DFT results

Crystal & Space group & Case & Theory & Remark & Result \\
\hline
the reaction RuCl4* + Al* → RuCl3* + AlCl* on Al-terminated RuAl(100) precovered with 14.9 Al per nm² & - & 1.07 nm² cell & rev-vdW-DF2 & this method missed its lab check on clean surfaces' barriers; an adsorbed state may be short-lived; the layer is metastable; the barrier may be too low, as DFT didn't follow the whole path; only an estimate, as no saddle converged; further bonds break past the saddle & activation barrier from the separately adsorbed reactants 0.72 eV \\
zinc-blende SiGe & F-43m & Fe on Si's site, an ordered alloy, charge 0, spin 2, about C3v symmetry, nucleus: Si with 4 Ge at 2.39 to 2.40 Å, 7.86 Å from the atom with the most spin, mean of 6 alike & r2SCAN on HSE06 geometries & a mean over unlike nuclei or directions; the isotropic part lacks core polarization & isotropic ²⁹Si hyperfine coupling a -1.71 MHz; axial ²⁹Si hyperfine coupling b (A∥ = a + 2b) -0.35 MHz \\
zinc-blende InAs & F-43m & Cd on In's site, charge -1, no free-carrier scattering, 1e20 defects/cm³, 300 K, relaxation-time approximation & PBEsol (partly with r2SCAN force constants) + T-matrix and Boltzmann transport & the same calculation in r2SCAN missed its lab check on dopants that give free carriers; the defect's scattering is probably a little low; the host's gap nearly or wholly closes in this functional & phonon frequency (below which 50% of the heat is carried) 0.96 THz; phonon mean free path (below which 50% of the heat is carried) 330 nm \\
amorphous SiO$_2$ with a surface Si-CH$_3$ density of 4.1 nm⁻² & - & C atom (in C12H28HfO4; bonded to H, O and 2 C; one of 4 alike) of reacted Hf(OiPr)4 (split into C9H21HfO3 (on O) and C3H7O (on Si)), coverage 0.34 per nm² & r2SCAN ΔSCF on r2SCAN+rVV10 geometries & not checked against measurements; one small patch, and a learned potential made the glass; other products may be lower & core-level C 1s binding-energy shift (relative to C bonded to H, O and 2 C in gaseous Hf(OiPr)4) -0.40 eV; initial-state part of the C 1s shift (relative to C bonded to H, O and 2 C in gaseous Hf(OiPr)4) 0.22 eV; final-state (screening) part of the C 1s shift (relative to C bonded to H, O and 2 C in gaseous Hf(OiPr)4) -0.62 eV \\
zircon-type HfSiO$_4$ & - & missing O atom paired with an Y atom occupying a Hf lattice site, charge 0, spin 1/2, about Cs symmetry, nucleus: Hf with 7 O at 2.06 to 2.24 Å, 3.14 Å from the atom with the most spin & DFT-HSE06 & this charge is never the stable one; the isotropic part lacks core polarization & isotropic ¹⁷⁷Hf hyperfine coupling a -5.22 MHz; axial ¹⁷⁷Hf hyperfine coupling b (A∥ = a + 2b) 1.96 MHz \\
hexagonal gallium nitride GaN & P6$_3$mc & cleavage along a (10-10) plane decorated with O interstitials, wurtzite structure, 1.51 O per nm² or 1 per 4 primitive cells of the plane, neutral cell, cut between atomic planes 1.84 Å apart, with Ga and N outermost on both sides & PBEsol on rescaled r2SCAN geometries & not checked against measurements & change in the relaxed work of separation per O atom (its segregation energy from the crystal to the new surface, negative if it embrittles) -2.09 eV; relative change in the relaxed work of separation (from the pure crystal's) -14.2 %; relaxed work of separation (both faces together) 3.04 J/m² \\
the reaction AlH(N(CH3)2)* → AlH* + N(CH3)2* on Al-terminated Ni2Al3(10-11) & - & - & harmonic transition-state theory on rev-vdW-DF2 & this method missed its lab check on barriers & log10 of the forward rate constant in s⁻¹ (200 °C) 6.3; log10 of the forward rate constant in s⁻¹ (300 °C) 7.5; log10 of the forward rate constant in s⁻¹ (400 °C) 8.4; log10 of the backward rate constant in s⁻¹ (300 °C, per site at unit coverages) 5.5 \\
Ir(C$_2$H$_4$)$_2$(acac)* on Ir(211) with 6.6 pre-adsorbed CH$_3$* per nm² & - & 1.82 nm² cell, acac: acetylacetonate & optB88-vdW//rev-vdW-DF2 & the same calculation in rev-vdW-DF2 missed its lab check on clean surfaces; it may split as it lands; it binds differently on the clean surface & change in adsorption energy from the clean surface (positive if weaker) 2.08 eV \\
rutile SnO2 & P42/mnm & interstitial Cu, charge +2, 1 unpaired electron, no free-carrier scattering, 1e20 defects/cm³ & HSE06 (partly with r2SCAN force constants) + T-matrix and Boltzmann transport & the same calculation in r2SCAN missed its lab check on dopants that give free carriers; the defect's scattering is probably a little low; leaves out scattering by the defect's spin or reorientation & mean phonon-defect scattering rate (1.5 THz) 4.0 ns⁻¹; mean phonon-defect scattering rate (2 THz) 17 ns⁻¹; mean phonon-defect scattering rate (3 THz) 88 ns⁻¹; mean phonon-defect scattering rate (4 THz) 100 ns⁻¹; mean phonon-defect scattering rate (6 THz) 120 ns⁻¹; mean phonon-defect scattering rate (8 THz) 110 ns⁻¹ \\
amorphous In-Ga-Zn oxide (In:Ga:Zn = 5:1:6) & - & O atom (bonded to 1 In and 2 Zn; to 1 In and 3 Zn without the defect; 2.69 Å from the defect) at an O vacancy holding one H (charge +1; as H on metal; the missing O was bonded to 2 In and 1 Ga; nearest metals Ga at 1.8 Å, In at 2.5 Å, In at 2.5 Å, Zn at 3.2 Å and In at 3.6 Å) & HSE06 on r2SCAN geometries & such values missed their lab check; a learned potential made the glass & quadrupole coupling C_Q of ¹⁷O 4.76 MHz \\
Si-N bond breaking by 2 HF (aqueous, Si3N4 cluster model Si(NHSiH$_3$)(OH)$_2$-NHSiH$_3$) & - & 3 further explicit waters, etchant at 1 mol/L, its parts already together, associative path & LC-ωPBE-D3(BJ)/SMD//B3LYP-D4 & this method missed its lab check; ωB97M-V's Si-N barriers are far below those from measured etch rates & Gibbs energy barrier at 25 °C (largest rise from the reactants or any minimum reached first) 46.7 kJ/mol; log10 of the Eyring rate per bond in s⁻¹ (25 °C, 1 mol/L of preassociated etchant) 4.6 \\
gas-phase reaction Ti(hmds)(OMe)3 → Ti(OMe)3 + hmds & - & hmds: bis(trimethylsilyl)amido & a collision-limit estimate on ωB97M(2)//PBE0-D3(BJ) & not checked against measurements & log10 of an upper bound on the high-pressure rate constant in s⁻¹ (200 °C) -20.1; log10 of an upper bound on the high-pressure rate constant in s⁻¹ (300 °C) -12.8; log10 of an upper bound on the high-pressure rate constant in s⁻¹ (400 °C) -7.6 \\
amorphous multicomponent oxide with In, Ga and Zn cations in a mole ratio of 2:1:3 & - & O atom (bonded to 1 In, 2 Ga and 1 Zn; 3.78 Å from the defect) at interstitial H (charge -1; as a hydroxyl; nearest metals Zn at 2.5 Å, Zn at 2.6 Å, Zn at 2.6 Å, Ga at 2.7 Å and In at 2.7 Å) & DFT-r2SCAN & such values missed their lab check; a learned potential made the glass; it may ionize in a larger cell; metals trap two of the electrons, and in HSE06 such forms are almost never as stable as charge +1; the sign means little, as η is near 1 & quadrupole coupling C_Q of ¹⁷O -1.57 MHz; field-gradient asymmetry η 0.96 \\
surface reaction SiH$_4$_ad → SiH$_3$_ad + H_ad on Si-terminated WSi$_2$(112) (tetragonal phase) in the presence of 18.5 coadsorbed W per nm² & - & 1.24 nm² cell & harmonic transition-state theory on optB88-vdW//rev-vdW-DF2 & the same calculation in rev-vdW-DF2 missed its lab check on clean surfaces' barriers; an adsorbed state may be short-lived; the surface itself rearranges; the layer rearranges into a higher form than its reference, and a lower one may exist; the layer is metastable; only an estimate, as no saddle converged & log10 of the backward rate constant in s⁻¹ (300 °C, per site at unit coverages) 0.7 \\
amorphous InGaZnO$_4$ quenched at 3 K/ps & - & O atom (neighbours Ga at 1.82 Å (which has 4 O), Zn at 1.94 Å (4 O), In at 2.07 Å (5 O)), defect-free, quenched sample 6, 1 eV broadening, energy scale calibrated to ZnO's measured peak & r2SCAN with half a core hole & such values missed their lab check; a learned potential made the glass & onset of the O K-edge absorption (where the cross-section reaches 0.25 Mb) 532.30 eV; centroid of the O K-edge absorption (over 528 to 548 eV) 538.86 eV; peak energy of the O K-edge absorption (1st of 3 peaks) 535.4 eV; peak energy of the O K-edge absorption (2nd of 3 peaks) 539.0 eV; peak energy of the O K-edge absorption (3rd of 3 peaks) 545.3 eV \\
cubic C & Fd-3m & native C interstitial paired with substitutional As, charge 0, spin 1/2, about Cs symmetry, nucleus: C with 3 C at 1.33 to 1.45 Å and 1 As at 2.01 Å, part of the defect, 1.33 Å from the atom with the most spin & r2SCAN on HSE06 geometries & its atoms moved far from the named sites; in a test radical the isotropic part was over 25% off the all-electron value & isotropic ¹³C hyperfine coupling a -25.2 MHz; axial ¹³C hyperfine coupling b (A∥ = a + 2b) -1.99 MHz \\